Simulation summary

With DFT (r2SCAN), we obtain for BaRu₄Si₄ (space group P4₂/n) an imaginary part of the interband dielectric function at 0.5 eV of 9.5, an imaginary part of the interband dielectric function at 0.75 eV of 10, an imaginary part of the interband dielectric function at 1 eV of 18, an imaginary part of the interband dielectric function at 1.25 eV of 20, an imaginary part of the interband dielectric function at 1.5 eV of 16 and an imaginary part of the interband dielectric function at 2 eV of 17.
Calculations on Ir₄Sc₅Zr (space group P4/mmm) with DFT (r2SCAN) yield an imaginary part of the interband dielectric function at 3 eV of 8.2 and an imaginary part of the interband dielectric function at 5 eV of 17.
Calculations on AuCuSc (space group I4mm) with DFT (r2SCAN) yield an imaginary part of the interband dielectric function at 3 eV of 11 and an imaginary part of the interband dielectric function at 5 eV of 9.3.
With DFT (r2SCAN), we obtain for SrNiAl4 (space group Pmma) an imaginary part of the interband dielectric function at 0.5 eV of 20, an imaginary part of the interband dielectric function at 0.75 eV of 21, an imaginary part of the interband dielectric function at 1 eV of 27, an imaginary part of the interband dielectric function at 1.25 eV of 35, an imaginary part of the interband dielectric function at 1.5 eV of 35 and an imaginary part of the interband dielectric function at 2 eV of 28.
With DFT (r2SCAN), we obtain for BaAu3P (space group Cmcm) an imaginary part of the interband dielectric function at 0.5 eV of 40, an imaginary part of the interband dielectric function at 0.75 eV of 36, an imaginary part of the interband dielectric function at 1 eV of 32, an imaginary part of the interband dielectric function at 1.25 eV of 22, an imaginary part of the interband dielectric function at 1.5 eV of 17 and an imaginary part of the interband dielectric function at 2 eV of 16.
Calculations on AlMo₂V₅ (space group I4/mmm) with DFT (r2SCAN) yield an imaginary part of the interband dielectric function at 0.5 eV of 63, an imaginary part of the interband dielectric function at 0.75 eV of 66, an imaginary part of the interband dielectric function at 1 eV of 71, an imaginary part of the interband dielectric function at 1.25 eV of 44, an imaginary part of the interband dielectric function at 1.5 eV of 37 and an imaginary part of the interband dielectric function at 2 eV of 23.
With r2SCAN+U, we obtain for Cu₃O₁₂V₄Y (space group C2/m) an imaginary part of the interband dielectric function at 3 eV of 3.3 and an imaginary part of the interband dielectric function at 5 eV of 5.4.
Calculations on Hf₆In₅Ta (space group Cmmm) with DFT (r2SCAN) yield an imaginary part of the interband dielectric function at 3 eV of 16 and an imaginary part of the interband dielectric function at 5 eV of 10.
Calculations on Au₄Ba₂In₃Sn (space group P4̄m2) with DFT (r2SCAN) yield an imaginary part of the interband dielectric function at 0.5 eV of 68, an imaginary part of the interband dielectric function at 0.75 eV of 50, an imaginary part of the interband dielectric function at 1 eV of 33, an imaginary part of the interband dielectric function at 1.25 eV of 27, an imaginary part of the interband dielectric function at 1.5 eV of 28 and an imaginary part of the interband dielectric function at 2 eV of 15.
Calculations on Pd₁₄ScTe (space group P4/mmm) with DFT (r2SCAN) yield an imaginary part of the interband dielectric function at 3 eV of 15 and an imaginary part of the interband dielectric function at 5 eV of 5.6.
With DFT (r2SCAN), we obtain for Bi₂Mg₈Rh (space group C2/m) an imaginary part of the interband dielectric function at 3 eV of 17 and an imaginary part of the interband dielectric function at 5 eV of 4.4.
Calculations on CaP₂Pd₂Sr (space group P3̄m1) with DFT (r2SCAN) yield an imaginary part of the interband dielectric function at 3 eV of 6.1 and an imaginary part of the interband dielectric function at 5 eV of 5.6.
Calculations on Ag₂GaMg₃Y₃ (space group P6̄2m) with DFT (r2SCAN) yield an imaginary part of the interband dielectric function at 0.5 eV of 64, an imaginary part of the interband dielectric function at 0.75 eV of 39, an imaginary part of the interband dielectric function at 1 eV of 32, an imaginary part of the interband dielectric function at 1.25 eV of 28, an imaginary part of the interband dielectric function at 1.5 eV of 23 and an imaginary part of the interband dielectric function at 2 eV of 19.
With DFT (r2SCAN), we obtain for AlC₂Hf₄In (space group P3̄m1) an imaginary part of the interband dielectric function at 0.5 eV of 20, an imaginary part of the interband dielectric function at 0.75 eV of 22, an imaginary part of the interband dielectric function at 1 eV of 20, an imaginary part of the interband dielectric function at 1.25 eV of 17, an imaginary part of the interband dielectric function at 1.5 eV of 17 and an imaginary part of the interband dielectric function at 2 eV of 17.
Calculations on IrScSi (space group Pnma) with DFT (r2SCAN) yield an imaginary part of the interband dielectric function at 3 eV of 13 and an imaginary part of the interband dielectric function at 5 eV of 10.
Calculations on YCu2AgP2 (space group P-3m1) with DFT (r2SCAN) yield an imaginary part of the interband dielectric function at 3 eV of 13 and an imaginary part of the interband dielectric function at 5 eV of 8.6.
With DFT (r2SCAN), we obtain for MoPd₆Sn (space group P4/mmm) an imaginary part of the interband dielectric function at 0.5 eV of 57, an imaginary part of the interband dielectric function at 0.75 eV of 48, an imaginary part of the interband dielectric function at 1 eV of 55, an imaginary part of the interband dielectric function at 1.25 eV of 40, an imaginary part of the interband dielectric function at 1.5 eV of 37 and an imaginary part of the interband dielectric function at 2 eV of 38.
With DFT (r2SCAN), we obtain for Ga₃ScY (space group Cmcm) an imaginary part of the interband dielectric function at 0.5 eV of 28, an imaginary part of the interband dielectric function at 0.75 eV of 36, an imaginary part of the interband dielectric function at 1 eV of 33, an imaginary part of the interband dielectric function at 1.25 eV of 23, an imaginary part of the interband dielectric function at 1.5 eV of 24 and an imaginary part of the interband dielectric function at 2 eV of 16.
Calculations on Th3P4-type La₃Se₄ with r2SCAN+rVV10 yield an imaginary part of the interband dielectric function at 0.5 eV of 6.0, an imaginary part of the interband dielectric function at 0.75 eV of 7.9, an imaginary part of the interband dielectric function at 1 eV of 5.8, an imaginary part of the interband dielectric function at 1.25 eV of 2.8, an imaginary part of the interband dielectric function at 1.5 eV of 2.5 and an imaginary part of the interband dielectric function at 2 eV of 1.5.
With r2SCAN+rVV10, we obtain for CaLaNiSi (space group R3m) an imaginary part of the interband dielectric function at 3 eV of 7.4 and an imaginary part of the interband dielectric function at 5 eV of 3.9.
With DFT (r2SCAN), we obtain for Ge₄MgPt₃Sr₂ (space group P4̄m2) an imaginary part of the interband dielectric function at 0.5 eV of 65, an imaginary part of the interband dielectric function at 0.75 eV of 40, an imaginary part of the interband dielectric function at 1 eV of 21, an imaginary part of the interband dielectric function at 1.25 eV of 19, an imaginary part of the interband dielectric function at 1.5 eV of 16 and an imaginary part of the interband dielectric function at 2 eV of 11.
With DFT (r2SCAN), we obtain for CuAg4 (space group I4/mmm) an imaginary part of the interband dielectric function at 0.5 eV of 19, an imaginary part of the interband dielectric function at 0.75 eV of 9.1, an imaginary part of the interband dielectric function at 1 eV of 2.7, an imaginary part of the interband dielectric function at 1.25 eV of 1.2, an imaginary part of the interband dielectric function at 1.5 eV of 0.66 and an imaginary part of the interband dielectric function at 2 eV of 0.65.
Calculations on AlNb₆Ru₂ (space group C2/m) with DFT (r2SCAN) yield an imaginary part of the interband dielectric function at 0.5 eV of 95, an imaginary part of the interband dielectric function at 0.75 eV of 68, an imaginary part of the interband dielectric function at 1 eV of 57, an imaginary part of the interband dielectric function at 1.25 eV of 50, an imaginary part of the interband dielectric function at 1.5 eV of 45 and an imaginary part of the interband dielectric function at 2 eV of 33.
Calculations on MnP-type TeZr with DFT (r2SCAN) yield an imaginary part of the interband dielectric function at 0.5 eV of 35, an imaginary part of the interband dielectric function at 0.75 eV of 32, an imaginary part of the interband dielectric function at 1 eV of 19, an imaginary part of the interband dielectric function at 1.25 eV of 17, an imaginary part of the interband dielectric function at 1.5 eV of 19 and an imaginary part of the interband dielectric function at 2 eV of 15.
Calculations on Ag₆Ga₅Mg (space group C2/m) with DFT (r2SCAN) yield an imaginary part of the interband dielectric function at 3 eV of 6.5 and an imaginary part of the interband dielectric function at 5 eV of 3.9.
Calculations on CoZn₇ (space group Fm3̄m) with DFT (r2SCAN) yield an imaginary part of the interband dielectric function at 3 eV of 24 and an imaginary part of the interband dielectric function at 5 eV of 4.9.
With DFT (r2SCAN), we obtain for B₂InLa₂Rh₅ (space group P4/mbm) an imaginary part of the interband dielectric function at 0.5 eV of 45, an imaginary part of the interband dielectric function at 0.75 eV of 30, an imaginary part of the interband dielectric function at 1 eV of 19, an imaginary part of the interband dielectric function at 1.25 eV of 13, an imaginary part of the interband dielectric function at 1.5 eV of 13 and an imaginary part of the interband dielectric function at 2 eV of 16.
With DFT (r2SCAN), we obtain for Al₅IrY (space group P4/mmm) an imaginary part of the interband dielectric function at 3 eV of 13 and an imaginary part of the interband dielectric function at 5 eV of 13.
Calculations on TiZr (space group Pmc2₁) with DFT (r2SCAN) yield an imaginary part of the interband dielectric function at 3 eV of 15 and an imaginary part of the interband dielectric function at 5 eV of 7.8.
Calculations on BaNiZn2 (space group Cmcm) with DFT (r2SCAN) yield an imaginary part of the interband dielectric function at 0.5 eV of 63, an imaginary part of the interband dielectric function at 0.75 eV of 39, an imaginary part of the interband dielectric function at 1 eV of 32, an imaginary part of the interband dielectric function at 1.25 eV of 23, an imaginary part of the interband dielectric function at 1.5 eV of 17 and an imaginary part of the interband dielectric function at 2 eV of 12.
Calculations on Ir₄MoRh (space group Cmmm) with DFT (r2SCAN) yield an imaginary part of the interband dielectric function at 0.5 eV of 132, an imaginary part of the interband dielectric function at 0.75 eV of 112, an imaginary part of the interband dielectric function at 1 eV of 77, an imaginary part of the interband dielectric function at 1.25 eV of 68, an imaginary part of the interband dielectric function at 1.5 eV of 61 and an imaginary part of the interband dielectric function at 2 eV of 45.
With DFT (r2SCAN), we obtain for HfZrRu (space group I4mm) an imaginary part of the interband dielectric function at 0.5 eV of 73, an imaginary part of the interband dielectric function at 0.75 eV of 35, an imaginary part of the interband dielectric function at 1 eV of 24, an imaginary part of the interband dielectric function at 1.25 eV of 19, an imaginary part of the interband dielectric function at 1.5 eV of 16 and an imaginary part of the interband dielectric function at 2 eV of 21.